Calculated properties

Task: estimate the HISS result for Si at the N position in Sr₂H₃NO₆ (space group P6̄2m) (25% Si).
Answer: computed largest gap near EF 4.884 eV, computed ε(lowest unoccupied) − ε(highest occupied) 0.836 eV, total magnetization of the cell 1 Bohr magnetons and highest spin magnetic moment among all atomic sites 0.282 Bohr magnetons